Calculated properties

Task: estimate the MACE-MPA-0 (machine-learned potential) result for the wurtzite Si0.5Ge0.5 (11-20) surface (P6_3mc) (hydrogen-terminated film, 9.9 Å thick).
Answer: surface energy referenced to the bulk and molecular H2 0.160 J/m²

Task: estimate the DFT-LDA result for the diamond-cubic Ge (111) surface (Fd-3m) (hydrogen-terminated film, 6.6 Å thick).
Answer: surface energy referenced to the bulk and molecular H2 0.161 J/m²

Q: What does PW91 give for the diamond cubic Si (001) surface (hydrogen-terminated film, 16.3 Å thick) (remark: doubtful: it includes the strain energy of another functional's geometry)?
A: The surface energy referenced to the bulk and molecular H2 is 0.468 J/m².